Simulation summary

With r²SCAN, we obtain for a boron–fluorine defect pair (B_C–F_i) in 4H-SiC (4H polytype, charge +1, Cs symmetry, local vibrational mode: the 2nd highest of 2, in a phonon gap) (remark: its lab check passed, but had no case like this) a harmonic wavenumber of 667 cm-1 and a harmonic wavenumber (¹⁰B in place of ¹¹B at the defect's B) of 673 cm-1.